Calculated properties

compound  space group  case  method  remark  result
Nb3ZrC2N2  P4/mmm, no. 123  (110) surface plane, t_film = 6.7 Å  DFT (PBEsol)  doubtful  DOS within ~0.2 eV of EF 0.391 states/eV per atom
VGeSb  -  (100) film, about 7 Å thick (on the ordered crystal's own axes), with Ta for the outermost V  PBEsol+DMFT  -  maximum PM-phase persistent d-shell moment 0.370 Bohr magnetons; max. d-shell μ_inst 1.934 Bohr magnetons; mass enhancement m*/m 1.139
AgGeSeS2  C2/m  sheet, 1 layer  DFT-LDA  -  formation enthalpy -0.18 eV per atom
Zn2HfSc  P4/mmm, no. 123  (110) surface plane, t_film = 4.6 Å  r2SCAN meta-GGA  -  work function Φ 3.70 eV
BaNbAs  P4/nmm  neutral O interstitial, 24-atom cell, from the pure elements  MS-PBEl  doubtful: it includes the strain energy of another functional's geometry  E_form -3.70 eV
K2Ca2PAs  P4mm  neutral H interstitial, 24-atom cell  DD-r2SCANH  -  theoretical energy of the lowest unoccupied state relative to the highest occupied state 1.252 eV; net magnetic moment of the simulation cell (spin only) 1 Bohr magnetons; largest atomic spin magnetic moment 0.269 Bohr magnetons
PdMoTiZr  F-43m, no. 216  -  SevenNet-0 (machine-learned potential)  without LO-TO splitting  highest-frequency Γ mode without LO–TO splitting 153 cm⁻¹
Rh2Cr  I4/mmm, no. 139  -  vdW-DF-C09  -  DOS within ~0.2 eV of EF 0.976 states/eV per atom; average electron speed at the Fermi level 4.473 10⁵ m/s
Zn2Ca2Sr5Ba3  Imm2, no. 44  -  r2SCAN meta-GGA  -  bulk modulus 14 GPa
Sr3GaO  Pm-3m  -  r2SCAN meta-GGA  -  theoretical Eg 0.00 eV
In4Ga2As3Sb3  P3m1  Pb substituting for In (site 4 of 4), 1 in 12  r2SCAN meta-GGA  -  lattice parameter a 4.408 angstrom; cell length c 21.59 angstrom; mean dopant–neighbour distance over the 4 closest atoms 2.836 angstrom; relative variation of the volume per atom 1.288 %
LaAlGe2  Cmcm  -  BEEF-vdW  -  DOS within ~0.2 eV of EF 0.394 states/eV per atom
Ti4C2AsP  P-6m2, no. 187  -  DFT (PBEsol)  -  elastic stiffness coefficient c33 327.4 GPa; elastic stiffness coefficient c44 167.2 GPa; Hill-averaged Poisson ratio 0.301; longitudinal sound speed in the polycrystalline material 7.577 km/s; aggregate shear-wave velocity VS 4.041 km/s; Debye characteristic temperature from elastic data 578.2 K
ScGa  Cmcm  (100) surface, 7.9 Å film  r2SCAN+SOC  -  work function Φ 3.56 eV
Ge2Te3  R-3m, no. 166  ultrathin sheet, 2 layers thick  r2SCAN+rVV10  -  cleavage energy 0.38 J/m2
Pd2Pt3Fe4  C2/m, no. 12  -  EAM (force field)  -  volume 13.1 Å3/atom
Pt4SSe4Te3  Cm, no. 8  V_Se^× (site 4 of 4), 24 atoms per supercell, pure elements as reference  BEEF-vdW  doubtful: it includes the strain energy of another functional's geometry  E_form 1.22 eV
CdSbP  C2, no. 5  Sn_Sb, substituted fraction x = 1/8  DFT (PBEsol)  -  substitutional energy 0.51 eV
Zn6Se4TeS  C222, no. 21  -  PET-MAD-S 1.6 (machine-learned potential)  -  formation enthalpy -0.83 eV per atom
half-Heusler BiPdHo  -  -  DFT (PBEsol)  -  net magnetization 1.23 μB/atom
AgLiCs2Br3Cl  P4mm, no. 99  -  DFT (PBEsol)  -  volume 32.6 Å3/atom
Au3MgBa2Ge4  P-4m2, no. 115  Si_Ge (site 1 of 3), substituted fraction x = 1/16  r2SCAN+D3(BJ)-ATM+SOC  doubtful: it includes the strain energy of another functional's geometry  substitutional energy 0.13 eV
GaInPd2Ti2  P-6m2, no. 187  Zr_Ti, substituted fraction x = 1/12  SevenNet-l3i5 (machine-learned potential)  -  substitutional energy -0.29 eV
AlCu2BSe4  I-4, no. 82  (100) surface plane, t_film = 8.1 Å  DFT (PBEsol)  doubtful: the cells may differ in a second way, such as a distortion that only some of them made, so their differences needn't come from the stated change  electron affinity 4.34 eV
PdLaSi  I4_1md, no. 109  -  DFT (PBEsol)  -  DOS within ~0.2 eV of EF 0.607 states/eV per atom; Hill shear modulus 30.97 GPa; Young's modulus (Voigt–Reuss–Hill average) 84.46 GPa; elastic stiffness coefficient c11 142.1 GPa; elastic stiffness coefficient c12 74.74 GPa; elastic stiffness coefficient c13 83.97 GPa
Zr5In3  -  (110) film, about 8 Å thick ({101} on the underlying tetragonal axes), with Ga for the outermost In  HSE06 hybrid DFT  -  theoretical Eg 0.00 eV
WYN3  Cmcm, no. 63  -  PET-OMAD-S (machine-learned potential)  -  volume 13.4 Å3/atom
Pd2Pt9Co  P4/mmm, no. 123  Ru_Co, substituted fraction x = 1/4  DFT (PBEsol)  not the ground state; doubtful  net magnetic moment of the simulation cell (spin only) 11.11 Bohr magnetons
ZrYSe3  P2_1/m, no. 11  (010) surface plane, t_film = 5.7 Å  v2-sregTM  -  DOS within ~0.2 eV of EF 0.517 states/eV per atom
Ge3Si5  I-42m  As substituting for Ge (site 1 of 2), 1 in 24  optB88-vdW  doubtful: it includes the strain energy of another functional's geometry  substitutional energy 0.56 eV
Zr6CoGa2  P-62m  Ta substituting for Zr (14-fold site), 16.7% Ta  HSE06 hybrid DFT  -  DOS within ~0.4 eV of EF 0.742 states/eV per atom
Fe2Cd25S27  R3m, no. 160  large pair separation  r2SCAN+rVV10  doubtful: the moment doesn't fit the electron count, so bands are partly filled on this k-mesh  net magnetic moment of the simulation cell (spin only) 8.625 Bohr magnetons; largest atomic spin magnetic moment 3.661 Bohr magnetons